Simulation summary

Compound, System, Theory, Result
"germanium and cerium co-doped ZrO2, monoclinic P21/c polymorph, 3.12% and 3.12% of cation sites respectively", "stress-free, one quasi-random Zr30GeCeO64 cell", r2SCAN+rVV10, ECN(O) 3.3; average bond length of O 2.134 Å
polar orthorhombic (Pca21) Hf0.5Zr0.5O2 with Sn on 6.25% of the cation sites, "clamped to the polar phase's (111) plane at +2% biaxial strain, in its own lowest orientation, one quasi-random Hf15Zr15Sn2O64 cell", r2SCAN+rVV10, ECN(O) 3.3; average bond length of O 2.141 Å
tetragonal (P42/nmc) Hf0.5Zr0.5O2 with Al on 6.25% of the cation sites and F on 3.12% of the anion sites, "stress-free, one quasi-random Hf15Zr15Al2O62F2 cell", r2SCAN+rVV10, ECN(O) 3.2; average bond length of O 2.111 Å; ECN(F) 1.9; average bond length of F 2.069 Å
polar orthorhombic (Pca21) ZrO2 with Sr on 6.25% of the cation sites and Nb on 12.5% of the cation sites, "stress-free, one quasi-random Zr26Nb4Sr2O64 cell", r2SCAN+rVV10, ECN(O) 3.2; average bond length of O 2.129 Å
Zn0.67Mg0.33O in the NaCl (B1) structure with 2.08% cerium on the metal sites and compensating metal vacancies on 2.08% of them, "stress-free, one quasi-random Zn30Mg16CeO48 cell", r2SCAN+rVV10, ECN(O) 5.8; average bond length of O 2.119 Å
polar orthorhombic (Pca21) ZrO2 with Sr on 6.25% of the cation sites and Ta on 12.5% of the cation sites, "stress-free, one quasi-random Zr26Ta4Sr2O64 cell", r2SCAN+rVV10, ECN(O) 3.2; average bond length of O 2.130 Å
polar orthorhombic (Pca21) ZrO2 with Al on 6.25% of the cation sites and Ta on 6.25% of the cation sites, "clamped to the polar phase's (001) plane at -2% biaxial strain, in its own lowest orientation, one quasi-random Zr28Al2Ta2O64 cell", r2SCAN+rVV10, ECN(O) 3.2; average bond length of O 2.116 Å
Ge-doped monoclinic Hf0.75Zr0.25O2 (P21/c) with 6.25% of cation sites substituted, "stress-free, one quasi-random Hf23Zr7Ge2O64 cell", r2SCAN+rVV10, ECN(O) 3.3; average bond length of O 2.108 Å
"antipolar orthorhombic ZrO2 (space group Pbca) in which yttrium and germanium substitute for 12.5% and 6.25% of the cations, respectively, and 3.12% of the oxygen sites are left empty to compensate", "stress-free, one quasi-random Zr26Y4Ge2O62 cell", r2SCAN+rVV10, ECN(O) 3.2; average bond length of O 2.118 Å
"calcium and tantalum co-doped HfO2, monoclinic P21/c polymorph, 3.12% and 6.25% of cation sites respectively", "stress-free, one quasi-random Hf29Ta2CaO64 cell", r2SCAN+rVV10, ECN(O) 3.4; average bond length of O 2.122 Å
"vacancy-compensated Ba-doped Pca2₁ Hf0.5Zr0.5O2, Ba on 3.12% of cation sites and vacancies on 1.56% of O sites", "clamped to the polar phase's (001) plane at -2% biaxial strain, in its own lowest orientation, one quasi-random Zr16Hf15BaO63 cell", r2SCAN+rVV10, ECN(O) 3.3; average bond length of O 2.134 Å
Ti-doped antipolar orthorhombic Pbca Hf0.5Zr0.5O2 with 12.5% of the cation sites occupied by Ti, "clamped to the polar phase's (111) plane at 0% biaxial strain, in its own lowest orientation, one quasi-random Hf14Zr14Ti4O64 cell", r2SCAN+rVV10, ECN(O) 3.4; average bond length of O 2.122 Å